Computed values

According to r2SCAN+rVV10, the (110) surface of bismuth oxysulfide in Pnnm has a specific surface energy of 0.8 J/m2. According to r²SCAN, Ir2NiTi in Cmmm has a net magnetization of 0.0 μ_B/atom.